{"formula": "low-density amorphous InGaZnO4 (4.75 g/cm³)", "case": "O atom (bonded to 1 In and 2 Ga; 3.26 Å from the defect) at an O vacancy (charge +2; the missing O was bonded to 1 In, 1 Ga and 1 Zn; nearest metals Zn at 2.0 Å, In at 2.3 Å, Ga at 2.9 Å, Zn at 3.2 Å and Ga at 3.3 Å)", "xc": "LAK on r2SCAN geometries", "remark": "such values missed their lab check; a learned potential made the glass", "¹⁷O quadrupolar coupling constant C_Q [MHz]": 5.39}
{"formula": "amorphous mixed oxide of indium, gallium and zinc in the atomic proportions 2:1:1", "case": "O atom (bonded to 1 In, 2 Ga and 1 Zn; 2.52 Å from the defect) at an O vacancy holding one H (charge +1; as H on metal; the missing O was bonded to 2 Ga and 1 Zn; nearest metals Ga at 1.8 Å, Zn at 1.9 Å, Ga at 2.6 Å, Ga at 2.7 Å and Ga at 3.7 Å)", "xc": "HSE06 on r2SCAN geometries", "remark": "such values missed their lab check; a learned potential made the glass", "¹⁷O quadrupolar coupling constant C_Q [MHz]": 4.19}
{"formula": "amorphous InGaO_x (In/Ga = 2/1)", "case": "O atom (bonded to 3 In at 2.02 to 2.39 Å), defect-free, quenched sample 1", "xc": "HSE06 on r2SCAN geometries", "remark": "such values missed their lab check; a learned potential made the glass", "¹⁷O quadrupolar coupling constant C_Q [MHz]": 5.81}